According to r2SCAN+SOC, the (10-10) surface plane of hexagonal ScCuGe in P-62m (5.6 Å thin film) has an E_vac − EF of 3.29 eV.
At the r2SCAN level, the (100) surface plane of tetragonal CoPtNi2 in I4/mmm (9.0 Å thin film) shows an E_vac − EF of 4.89 eV.